Task: estimate the LDA result for a (001) slab of cubic dizirconium carbide (4.7 Å thick layer).
Answer: VBM depth below vacuum 3.31 eV

Task: estimate the r2SCAN result for Ca2YCu2 (P4/mbm).
Answer: cell parameter a 7.466 angstrom and c 4.491 angstrom

Q: What does LDA give for ZrNiCuZn (F-43m)?
A: The electronic DOS in a window of about ±0.4 eV centered on the Fermi energy is 0.697 states/eV per atom.

Task: estimate the HISS result for a (101) slab of AuPt₄ (I4/m) (10.0 Å thick layer) (remark: doubtful: it includes the strain energy of another functional's geometry).
Answer: E_surf 1.95 J/m2

Q: What does HSE06 give for a (110) slab of Zn₄Ni₅Ir (P4/mmm) (5.6 Å thick layer)?
A: The workfunction is 4.58 eV.

Q: What does r2SCAN+SOC give for Ru3Pt2Ag (Cm)?
A: The electronic DOS in a window of about ±0.2 eV centered on the Fermi energy is 1.060 states/eV per atom.

Q: What does r2SCAN give for a neutral missing Co atom (VCo) in In₂CuCo (P4/mmm) (32-atom host supercell, chemical potentials taken from the elemental phases)?
A: The ΔE_f is -0.59 eV.

Task: estimate the HSE06 result for Zn substituting for Ga (ZnGa) (site 1 of 2) in GaSr₃Sb₃ (P2₁/c) (1 out of 8) (remark: doubtful: it includes the strain energy of another functional's geometry).
Answer: ΔE_sub 0.27 eV

Task: estimate the PBEsol result for ordered Mg₀.₅Cd₀.₅Se₀.₅Te₀.₅ (R3m).
Answer: harmonic average of the effective mass of holes over crystal directions 0.248 mₑ, Voigt–Reuss–Hill shear modulus 13.92 GPa, polycrystalline Young's modulus (Hill) 37.65 GPa, second-order elastic constant C11 67.20 GPa and second-order elastic constant C12 34.04 GPa

Q: What does rev-vdW-DF2 give for Zn substituting for Si (4-fold site) in La2TiRh4Si3 (C222) (1 in 9)?
A: The electronic DOS in a window of about ±0.4 eV centered on the Fermi energy is 0.702 states/eV per atom.

Task: estimate the PET-OMat-S (machine-learned potential) result for Ir2Ni3Pt9Ag2 (I4/mmm).
Answer: Voigt–Reuss–Hill shear modulus 72.52 GPa, polycrystalline Young's modulus (Hill) 195.1 GPa, maximum zone-centre phonon frequency ω_max of the modelled cell 210.2 1/cm, mixing enthalpy with respect to P4/mmm IrNi₆Ag and P4/mmm IrPt₆Ag -40.65 meV atom⁻¹, VRH Poisson's ratio 0.345 and polycrystalline P-wave velocity 4.161 km/s

Q: What does PBEsol give for a slab cut parallel to the (010) plane of Cu₃GeO₄ (thickness: approx. 11 Å, indexing: ordered cell, substitution: Se for outermost O) (remark: doubtful)?
A: The electronic DOS in a window of about ±0.2 eV centered on the Fermi energy is 0.348 states/eV per atom.

Task: estimate the r2SCAN+SOC result for GaRhRuZr (F4̄3m).
Answer: calculated E_gap 0.00 eV

Task: estimate the PBEsol+SOC result for the (101) surface of BaIr2B2 (I4/mmm) (3.7 Å film).
Answer: electronic DOS in a window of about ±0.2 eV centered on the Fermi energy 0.524 states/eV per atom

Q: What does MACE-MPA-0 (machine-learned potential) give for neutral antisite S on the Se sublattice (SSe) in Al₂CdS₃Se (P1) (35-atom host supercell, chemical potentials taken from the elemental phases)?
A: The ΔE_f is -0.31 eV.

Task: estimate the HSE06 result for a (110) slab of SnCdSb₂ (I4̄2d) (9.2 Å thick layer).
Answer: VBM depth below vacuum 4.92 eV

Q: What does r2SCAN+SOC give for Ta substituting for Hf in HfZrCTe (P-3m1) (1 in 8)?
A: The electronic DOS in a window of about ±0.4 eV centered on the Fermi energy is 0.273 states/eV per atom.

Q: What does PBEsol give for Al₂Co₁₆Nb₅Ti (Fmmm)?
A: The Nb–neighbour distance averaged over the 12 closest atoms is 2.568 angstrom.

Task: estimate the r2SCAN+SOC result for a (100) slab of Ta₂ZrN (P4/nmm) (9.9 Å thick layer).
Answer: E_surf 2.65 J/m2

Q: What does vdW-DF2 give for Mg substituting for Sc (MgSc) in Rh₃ScC (Pm3̄m) (1 out of 8) (remark: doubtful)?
A: The total spin moment m_s of the cell is 0.001 μ_B and the largest on-site spin moment is 0.000 μ_B.

Q: What does PBEsol give for a slab cut parallel to the (100) plane of NiPdP (thickness: approx. 14 Å, indexing: ordered cell, substitution: Pt for outermost Ni)?
A: The average nearest-neighbor distance ⟨d_NN⟩ is 2.263 angstrom, the z_max − z_min of the atomic positions is 13.74 angstrom and the substituent–host nearest-neighbor distance in the film is 2.256 angstrom.

Q: What does r2SCAN give for a (100) slab of Na₂FrAsS₄ (I4̄2m) (3.6 Å thick layer)?
A: The E_surf is 0.29 J/m2.

Task: estimate the HSE06 result for Se substituting for B (SeB) in AlB2-type titanium diboride (1 out of 16) (remark: doubtful: it includes the strain energy of another functional's geometry).
Answer: ΔE_sub 7.20 eV

Q: What does TPSS give for a (110) slab of RuSr₂H₆ (Fm3̄m) (8.0 Å thick layer)?
A: The VBM depth below vacuum is 3.87 eV.